| Formula | Space group | System | Method | Remark | Result |
|---|---|---|---|---|---|
| SrPdF<sub>4</sub> | I4/mcm | K<sub>Sr</sub> center, 1 out of 4 | HSE06 hybrid DFT | - | calculated widest gap near the Fermi level 2.691 eV; calculated gap between filled and empty levels 0.000 eV; net spin moment of the cell 1 μB; largest spin moment on one atom 0.287 μB |
| Ba<sub>2</sub>Ag<sub>3</sub>PdZn<sub>4</sub> | C222 | - | r2SCAN meta-GGA | - | formation energy -0.28 eV per atom |
| Cu<sub>3</sub>AsS<sub>4</sub> | P-43m | F<sub>S</sub> center, 1 out of 16 | SevenNet-l3i5 (machine-learned potential) | - | substitution energy -2.11 eV |
| ordered PtSe<sub>1.5</sub>S<sub>0.5</sub> | P-3m1 | - | DFT-LDA | - | calculated band gap 0.00 eV |
| chalcopyrite cadmium germanium diarsenide | - | Ru<sub>Cd</sub> center, 1 out of 10 | WC | doubtful: it includes the strain energy of another functional's geometry | substitution energy 1.44 eV |
| anatase TiO2 | I41/amd | Rh substituting for Ti, 1 in 10 | r2SCAN+rVV10 | doubtful: the run may have ended in a false, metastable or unconverged electronic or spin state | largest spin moment on one atom 0.551 μB |
| Y<sub>8</sub>C<sub>3</sub>NS<sub>4</sub> | R-3m | Y<sub>i</sub><sup>0</sup> center, 32-site supercell | r2SCAN+D3(BJ) | - | density of states within about 0.4 eV of the Fermi level 0.208 states/eV per atom |
| CeS2 | P4/nmm | (100) surface, 12.0 Å film | GGA-PBEsol | - | ionization potential 6.35 eV |
| Ba<sub>3</sub>CaMg<sub>4</sub>P<sub>4</sub>H<sub>4</sub> | I4mm | - | PET-OMat-S (machine-learned potential) | - | volume 21.3 Å³ per atom |
| ordered Mg<sub>0.2</sub>Cd<sub>0.8</sub>Se | I-4 | Sb<sub>Se</sub> center (next to 4 Cd), 1 out of 15 | AK13 | - | calculated widest gap near the Fermi level 1.262 eV; calculated gap between filled and empty levels 0.692 eV |
| Y2PdGe2 | P4/mbm | - | PET-MAD-S 1.6 (machine-learned potential) | - | formation energy -0.99 eV per atom |
| MnRhNiGa | F-43m | (110) surface, 6.2 Å film | HSE03 | - | work function 4.36 eV |